- InPt6Mn (space group P4/mmm): DFT (PBEsol) total magnetic moment per atom 0.5 μB/atom
- Co3Al4 (space group I4/mmm): SevenNet-l3i5 (machine-learned potential) VRH shear modulus G 43.54 GPa, Hill Young's modulus E_H 120.4 GPa, c11 186.7 GPa, c12 181.7 GPa, c13 136.6 GPa, c33 259.9 GPa
- C10H6Tl2F4N4 (space group C2/m): r2SCAN+D3(BJ) average volume per atom 12 Å3/atom
- Sn2Fe (space group I4/mcm), shear strain of +4.5% between the [100] and [001] directions: MVS calculated band gap 0.0 eV
- Ag4Ge2S4TeSe (space group Cm), +2% biaxial strain parallel to (001), zero out-of-plane strain: DFT (PBEsol) calculated E_g^dir 0.215 eV
- IrPtNi4Si6 (space group Pmm2): DFT (PBEsol) calculated band gap 0.0 eV
- IrZr6Sb2 (space group P-62m), -2.4% (0001) biaxial strain: DFT (PBEsol) average volume per atom 21 Å3/atom
- Nb3TiB2Sn2 (space group P3m1): HSE06 hybrid DFT calculated band gap 0.0 eV
- WZnO4 (space group P2/c): HSEsol calculated E_g^dir 4.409 eV
- Ni2Fe7 (space group P-3m1), +1.2% (0001) biaxial strain: rVV10 strain energy per atom 3.964 meV per atom, direction-averaged in-plane stress σ_ip (positive for tension) 4.515 GPa
- Ir13Fe3 (space group Amm2): DFT (PBEsol) incompressibility 319 GPa
- Sc2O (space group P-3m1): DFT-LDA average DOS within approximately ±0.2 eV of the Fermi level 0.979 states/eV per atom, average electron speed at the Fermi level 2.371 10⁵ m/s